DFT results

Within r2SCAN+rVV10, Si(nPr)Cl3 adsorbed on amorphous SiO2 with 2.1 OSiMe3 and 2.1 OH per nm² (coverage 0.69 per nm², intact) (remark: not checked against measurements; distant slab atoms move, so it may depend on the cell's size; one small patch, and a learned potential made the glass; the surface is metastable, as it has a lower form) is found to have an adsorption energy (negative if bound) of -0.65 eV.
Within rev-vdW-DF2, SiO adsorbed on Mo(110) already carrying 10.7 O adatoms per square nanometre (1.12 nm² cell) (remark: this method missed its lab check on clean surfaces; the layer has a lower arrangement that the search missed) is found to have an adsorption energy (negative if bound) of -2.77 eV and a change in adsorption energy from the clean surface (positive if weaker) of 0.57 eV.